- BiAs3S6 (P21/m, #11): r2SCAN+rVV10 hole mass along the b-axis 0.59 m_e, hole eff. mass (10° from [10−1]) 0.91 m_e, hole eff. mass (9° from [101]) 4.0 m_e